According to DFT (LDA), In3GaAs2PSb (Cm) has a bulk modulus B of 60 GPa.
At the DFT-PBEsol level, Pt7Pd (Fm-3m) shows a bulk modulus B of 279 GPa.